First-principles data

the (010) intermetallic ScNiGa2 surface (Cmcm) was studied in RPBE, where its Ead of H using RPBE equals -0.11 eV, its Ead of S using RPBE equals -1.94 eV and its RPBE adsorption energy of H relative to that of S equals 1.83 eV.